tetragonal MgZnSe2 (magnesium zinc selenide) in P-4m2, germanium dopant on a zinc site (Ge_Zn), an ordered alloy / r2SCAN+rVV10 / distance from the Ge atom to its nearest neighbour, Se (charge +2) 2.38 Å / displacement of the Ge atom from the lattice site (charge +2) 0.01 Å